First-principles data

r²SCAN ΔSCF on r²SCAN+rVV10 geometries run on bare NiSi(010), in the setting Pnma, whose b is the shortest axis, surface Ni atom (bonded to 6 Si, and to Ti of the adsorbate; 1.3 Å below the adsorbate-free surface's top heavy atom; one of 2 alike) beside reacted TiI4 (split into I2Ti (on Ni and Si), I (on Si) and I (on Ni)), coverage 0.89 per nm² (remark: its lab check passed, but had no case like this; the thin slab distorts; the surface is metastable, as it has a lower form; other products may be lower) finished: Ni 2p3/2 CLS relative to the substrate component = -0.53 eV, initial-state component of the Ni 2p3/2 binding energy shift with respect to the substrate line = -0.41 eV, Ni 2p3/2 XPS shift due to final-state effects, measured from the substrate's own peak = -0.12 eV